Calculations on substitutional vanadium on the W site in MoWSTe3 (#8) (1 in 4) with r²SCAN+rVV10 yield a lattice parameter a of 6.891 Å, a unit cell dimension b of 27.89 Å, a c of 3.445 Å, an average distance from the dopant site to its 6 nearest neighbors of 2.650 Å and a ΔV/V (per-atom volumes) of 0.129 %.

Calculations on the point defect S_N (next to 2 Al, 3 In and 1 Sc) in AlIn2ScN4 (#10) (1 in 16) with DFT-PBEsol yield a substitution energy of 1.32 eV.

With DFT-PBEsol, we obtain for a neutral Cu vacancy (next to 6 Cu and 6 Pt) in Pt2Cu3 (P42/m) (40-atom cell, Cu-rich) an E_form of 1.59 eV.

Calculations on Au substituting for Mn in KMnF3 (I4/mcm) (1 in 8) with AM05 yield a total magnetic moment per cell of 4 μ_B and a maximum local spin moment of 4.528 μ_B.

With rMS-RPBEl, we obtain for a (100) slab of SnCs2BrI3 (#71) (5.8 Å film) an ionization energy of 4.56 eV.

Calculations on the point defect Fe_Pt in AgPd6Pt (#123) (1 in 4) with DFT-PBEsol yield an electronic DOS in a window of about ±0.4 eV centered on the Fermi energy of 1.312 states/eV per atom, a near-EF spin polarization of -6.63 %, a total magnetic moment per cell of 6.957 μ_B and a maximum local spin moment of 3.403 μ_B.

With rVV10, we obtain for SnTe (Pnma) a formation energy from the elements of -0.28 eV atom⁻¹. When SnTe (Fm-3m) is measured, the formation enthalpy is -60.7 kJ/mol (298 K).

Calculations on a (100) slab of GaZn2Ti3 (#65) (4.0 Å film) with r²SCAN+SOC yield an E_vac − EF of 3.90 eV.